Calculated properties

When Sn2Ge2Te3Se in Cm is calculated with r²SCAN (remark: doubtful: the cell and its end members may not have kept one structure), the E_mix (ref. SnGeTe2 and SnGeSe2, both Cm) is 3.711 meV/atom.